DFT results

Al5As4In2P3 (space group No. 160) / DFT-r2SCAN / average volume per atom 23.3 Å3/atom
LaAu2ZnGe (space group I-4m2) / DFT-PBEsol / near-Fermi-level density of states (DOS, window half-width ≈ 0.2 eV) 0.429 states/eV per atom / G_Hill 26.05 GPa / VRH Young's modulus 72.15 GPa / C11 156.0 GPa / C12 60.59 GPa / C13 96.76 GPa
Ba3N2OZn (space group No. 123) / DFT-HSE06 / lattice parameter along the a axis 4.097 Å / lattice constant c 9.191 Å / volumetric mass density 5.611 g cm⁻³ / average nearest-neighbor distance 2.282 Å
CoFe2NiPd2 (space group No. 99) / DFT-PBEsol / average volume per atom 12.3 Å3/atom
AgCdLaSb2 (space group No. 156), at 1 GPa / DD-RSH-CAM / calculated bandgap 0.34 eV
Al8NP7 (space group No. 115), at 1.5 GPa / DFT-r2SCAN / lowest optical phonon frequency at Γ (imaginary shown as negative) 132.2 cm^-1 / average κL at 300 K 55.55 W/mK / lattice thermal conductivity κ⊥ (normal to c) at 300 K 55.84 W/mK / κL,c(300 K) 54.96 W/mK / average lattice thermal conductivity of the isotopically pure crystal at 300 K 55.55 W/mK
HgZnS2 (space group P3m1) / vdW-DF3-opt1 / E_f -0.51 eV/atom
AgInMgPt (space group No. 216) / DFT-HSE06 / near-Fermi-level density of states (DOS, window half-width ≈ 0.2 eV) 0.250 states/eV per atom / average Fermi velocity 13.69 10⁵ m/s / G_Hill 33.66 GPa / VRH Young's modulus 91.68 GPa / C11 127.0 GPa / C12 102.3 GPa